DFT results

When LuYO3 (P3m1, No. 156) is calculated with HSE06, the calculated bandgap is 5.79 eV.
We ran r2SCAN on Pb2ZnSSe2 (I-4m2, No. 119) (at the lattice parameters of Cd2ZnSSe2) (remark: without LO-TO splitting) and found that its maximum zone-center phonon frequency (no LO-TO splitting) is 296 cm^-1.